Calculated properties

According to HSE06@PBE, Ga3PAs2 (Imm2) has a calculated energy band gap of 1.33 eV. According to DFT (PBEsol), a (110) slab of HfGeTe4 (Cmc21) (3.8 Å film) has an average nearest-neighbor distance of 2.681 Å, a geometric slab thickness excluding atomic radii of 4.277 Å and a closest atom–atom distance of 2.594 Å.